According to HSE06 ΔSCF, a Si atom (bonded to 3 C at 2.13 to 2.18 Å and 3 Si at 2.49 to 2.56 Å; 1.2 Å from the defect's centre; 3.4 Å into the 4H-SiC from the interface at the Si face (0001) of 4H-SiC) at a C vacancy (charge -2; 3.8 Å into the 4H-SiC from the interface at the Si face (0001) of 4H-SiC) in a stack of SiO2 on the polar faces of 4H-SiC (remark: atoms' shifts narrowly missed their lab check; one small model of the interface; the frozen core made Si's shifts 12% too large in test molecules) has a Si 2p binding energy shift with respect to the same atom without the defect of -1.34 eV.

According to PBEsol ΔSCF on HSE06 geometries, a Si atom (bonded to 3 O at 1.62 to 1.63 Å and 1 Si at 2.55 Å; 1.3 Å from the defect's centre; 5.3 Å into the amorphous SiO2 from the other interface) at an O vacancy (charge 0; 5.5 Å into the amorphous SiO2 from the interface) in a stack of SiO2-capped Si0.75Ge0.25(110) pseudomorphically strained to silicon (remark: atoms' shifts narrowly missed their lab check; one small model of the interface; a final state kept from drawing electrons into an empty level; the frozen core made Si's shifts 12% too large in test molecules) has a Si 2p binding energy shift with respect to the same atom without the defect of -0.52 eV, an initial-state Si 2p binding energy shift relative to the same atom in the defect-free structure of 0.04 eV and a final-state contribution to the Si 2p core-level shift relative to the same atom without the defect of -0.56 eV.

According to r2SCAN ΔSCF on HSE06 geometries, a Si atom (bonded to 1 O at 1.62 Å, 1 F at 1.64 Å and 2 Si at 2.34 to 2.38 Å; bonded to the added F; 0.4 Å into the Si0.75Ge0.25 from the Si0.75Ge0.25/SiO2 interface at the channel's upper face) at an O vacancy with added 2 F (charge 0; 0.2 Å into the Si0.75Ge0.25 from the Si0.75Ge0.25/SiO2 interface at the channel's upper face) in a stack of HfO2/SiO2/strained-Si0.75Ge0.25(001) stack (Si in-plane lattice parameter) (remark: atoms' shifts narrowly missed their lab check; one small model of the interface; the alloy is an ordered stand-in; the frozen core made Si's shifts 12% too large in test molecules) has a Si 2p BE shift (reference: mean line position inside defect-free Si0.75Ge0.25) of 2.27 eV.

At the PBEsol ΔSCF on HSE06 geometries level, a Si atom (bonded to 3 O at 1.65 to 1.67 Å and 1 Si at 2.44 Å; 1.3 Å from the defect's centre; 5.7 Å into the amorphous SiO2 from the interface) at an O vacancy (charge 0; 5.5 Å into the amorphous SiO2 from the interface) in a stack of SiO2 on GaN(1-100) (remark: atoms' shifts narrowly missed their lab check; one small model of the interface; the frozen core made Si's shifts 12% too large in test molecules) shows a Si 2p binding energy shift with respect to the same atom without the defect of -0.47 eV, an initial-state Si 2p binding energy shift relative to the same atom in the defect-free structure of -0.01 eV and a final-state contribution to the Si 2p core-level shift relative to the same atom without the defect of -0.46 eV.

According to HSE06 ΔSCF, a Si atom (bonded to 3 Si at 2.37 to 2.43 Å; 3.6 Å from the defect's centre; 9.3 Å into the Si from the other interface) at a Si vacancy (charge -2; 9.3 Å into the Si from the interface) in a stack of Si3N4 film on the Si(001) substrate (remark: atoms' shifts narrowly missed their lab check; one small model of the interface; the frozen core made Si's shifts 12% too large in test molecules; not converged with the cell's size) has a binding-energy shift of the Si 2p photoemission line from its mean position in the defect-free Si interior of -1.07 eV.

At the PBEsol ΔSCF on HSE06 geometries level, a Si atom (bonded to 1 O at 1.68 Å, 1 Ge at 2.40 Å and 1 Si at 2.41 Å; 1.4 Å from the defect's centre; 0.6 Å into the Si0.5Ge0.5 from the interface) at an O vacancy (charge 0; 0.2 Å into the Si0.5Ge0.5 from the interface) in a stack of SiO2 on Si0.5Ge0.5(001) strained to Si (remark: atoms' shifts narrowly missed their lab check; one small model of the interface; the alloy is an ordered stand-in; the frozen core made Si's shifts 12% too large in test molecules) shows a Si 2p binding energy shift with respect to the same atom without the defect of -0.65 eV, an initial-state Si 2p binding energy shift relative to the same atom in the defect-free structure of -0.10 eV and a final-state contribution to the Si 2p core-level shift relative to the same atom without the defect of -0.55 eV.

At the r2SCAN ΔSCF level, the Te-Te pair (Te(Si)–Te(Si)) in diamond cubic Si (charge 0, atom: Si with 3 Si at 2.33 to 2.34 Å and 1 Te at 2.58 Å, 2.6 Å from the defect) (remark: such values missed their lab check; one k-point can split like atoms by about 0.3 eV; the frozen core may make Si's shifts 10 to 20% too large; less sure, as charge may have moved towards the hole) shows a Si 2p core-level shift relative to the perfect crystal of 0.45 eV and a final-state relaxation contribution to the Si 2p BE shift from the perfect-lattice value of -0.23 eV.

At the r2SCAN ΔSCF on HSE06 geometries level, a Si atom (bonded to 4 Si at 2.34 to 2.35 Å; 2.7 Å from the defect's centre; 7.1 Å into the Si from the Si/SiO2 interface at the channel's lower face) at interstitial H (charge -1; 7.4 Å into the Si from the Si/SiO2 interface at the channel's lower face) in a stack of Hf0.5Zr0.5O2/SiO2 bilayer on (001) silicon (remark: atoms' shifts narrowly missed their lab check; one small model of the interface; the frozen core made Si's shifts 12% too large in test molecules) shows a Si 2p binding energy shift with respect to the same atom without the defect of -0.47 eV.

At the PBEsol ΔSCF on HSE06 geometries level, a Si atom (bonded to 4 O at 1.59 to 1.63 Å; 7.3 Å from the defect's centre; 0.6 Å into the amorphous SiO2 from the interface) at interstitial H (charge +1; 2.1 Å into the amorphous SiO2 from the interface) in a stack of orthorhombic Hf0.5Zr0.5O2(100) on amorphous SiO2 (remark: atoms' shifts narrowly missed their lab check; one small model of the interface; the alloy is an ordered stand-in; the frozen core made Si's shifts 12% too large in test molecules) shows a Si 2p binding energy shift with respect to the same atom without the defect of 0.06 eV, an initial-state Si 2p binding energy shift relative to the same atom in the defect-free structure of 0.07 eV and a final-state contribution to the Si 2p core-level shift relative to the same atom without the defect of -0.01 eV.

At the PBEsol ΔSCF on r2SCAN geometries level, Ir on Si's site in zinc-blende SiGe (space group F-43m) (an ordered alloy, charge -1, atom: Si with 4 Ge at 2.39 to 2.40 Å, 4.1 Å from the defect) (remark: such values missed their lab check; metastable, as the same atoms form a lower defect; the ground state's spin is unsure; one k-point can split like atoms by about 0.3 eV; the frozen core may make Si's shifts 10 to 20% too large) shows a Si 2p core-level shift relative to the perfect crystal of -0.44 eV.

At the PBEsol ΔSCF on HSE06 geometries level, a Si atom (bonded to 1 O at 1.71 Å, 3 N at 1.75 to 1.81 Å and 1 Se at 2.44 Å; bonded to the added Se; 2.0 Å into the amorphous Si3N4 from the interface) at an N dangling bond (backed by two Si) with Se in place of the N (charge -2; 3.7 Å into the amorphous Si3N4 from the interface) in a stack of SiO2 on Si3N4 (remark: atoms' shifts narrowly missed their lab check; one small model of the interface; atoms move off their sites; the frozen core made Si's shifts 12% too large in test molecules) shows a Si 2p binding energy shift with respect to the same atom without the defect of -1.79 eV, an initial-state Si 2p binding energy shift relative to the same atom in the defect-free structure of -1.44 eV and a final-state contribution to the Si 2p core-level shift relative to the same atom without the defect of -0.35 eV.

At the PBEsol ΔSCF on HSE06 geometries level, a Si atom (bonded to 4 O at 1.62 to 1.63 Å; 1.8 Å from the defect's centre; 4.2 Å into the amorphous Si4O5N2 from the interface) at an N vacancy (charge 0; spin moment 1 μB; 3.0 Å into the amorphous Si4O5N2 from the interface) in a stack of Si4O5N2 film on the Si(001) substrate (remark: atoms' shifts narrowly missed their lab check; one small model of the interface; the mean of any spin-split line; atoms move off their sites; the frozen core made Si's shifts 12% too large in test molecules) shows a Si 2p binding energy shift with respect to the same atom without the defect of 0.15 eV.